DFT results

transition-state theory on HSE06-D3(BJ)//r²SCAN+rVV10 predicts that the etch step (*CH2)SiF3 + HF(g) + H2O(g) → *CH3 + H2O(g) + SiF4(g) (HF breaking the last Si-C back bond, with H2O as the proton's relay) on hydroxylated α-cristobalite SiO2(101) (4.9 OH/nm², single silanols) (1.63 nm² cell) (remark: r2SCAN+rVV10 missed its lab check on barriers) has a base-10 logarithm of the first-order rate constant in s⁻¹ for reaction of the adsorbed reactant at 25 °C of -19.3, a base-10 logarithm of the first-order rate constant in s⁻¹ for reaction of the adsorbed reactant at 250 °C of -5.7 and a base-10 logarithm of the first-order rate constant in s⁻¹ for reaction of the adsorbed reactant at 600 °C of 1.6.
transition-state theory on HSE06-D3(BJ)//r²SCAN+rVV10 predicts that the etch step I(g) → I (on its neighbour Ge), with the surface's Ge-Ge (the named bond) parted, which frees GeI3 (the first reaction of I• near the Ge-Ge back bond of (*Ge)GeI3) on Ge(111) terminated with one H per outermost Ge atom (1.25 nm² cell) (remark: this method missed its lab check on barriers; a barrierless path may exist; a lower path may exist; another bond may react more easily; semilocal DFT tends to lower or remove radicals' barriers) has a log10 of the first-order rate constant in s⁻¹ for reaction of the adsorbed reactant at 25 °C of -1.2, a log10 of the first-order rate constant in s⁻¹ for reaction of the adsorbed reactant at 250 °C of 4.7 and a log10 of the first-order rate constant in s⁻¹ for reaction of the adsorbed reactant at 600 °C of 7.9.